Simulation summary

Boltzmann equation in the hybrid HSE06 predicts that V2SiO5 [Fddd] (temperature: 600) (remark: without scattering by spins) has an average lattice thermal conductivity at 600 K (HSE06) of 7.6 W/(m·K), a phonon thermal conductivity κ_ph in the direction where it is lowest, from the Boltzmann equation with HSE06 at 600 K of 4.14 W/(m·K) and a max-to-min anisotropy ratio of the phonon thermal conductivity at 600 K from HSE06 BTE calculations of 2.31.